DFT-r2SCAN gives dissolved Pt in ScAl (Pm-3m) (rich limits set by the pure elements or spontaneous vacancies, ignoring other compounds) (remark: this method missed its lab check; this route is in doubt) an equilibrium activation energy for diffusion by the Al vacancy mechanism, relative to its most stable site (Sc-rich limit) of 2.91 eV and an equilibrium activation energy Q for diffusion via Al vacancies in the Al-rich limit, measured from its lowest-energy site of 4.24 eV. PBEsol on r2SCAN geometries predicts that osmium impurity atoms dissolved in PtAl2 (Fm-3m) (chemical potentials bounded by the elemental phases or spontaneous vacancy formation, competing compounds not considered) (remark: the same calculation in r2SCAN missed its lab check) has an equilibrium activation energy for diffusion by the Al vacancy mechanism, relative to its most stable site (Pt-rich limit) of 2.67 eV and an equilibrium activation energy Q for diffusion via Al vacancies in the Al-rich limit, measured from its lowest-energy site of 7.07 eV. PBEsol on r2SCAN geometries gives iron impurity atoms dissolved in AuAl2 (Fm-3m) (chemical potentials bounded by the elemental phases or spontaneous vacancy formation, competing compounds not considered) (remark: the same calculation in r2SCAN missed its lab check; this route is in doubt) an equilibrium activation energy for diffusion by the Al vacancy mechanism, relative to its most stable site (Au-rich limit) of 2.06 eV and an equilibrium activation energy Q for diffusion via Al vacancies in the Al-rich limit, measured from its lowest-energy site of 4.57 eV.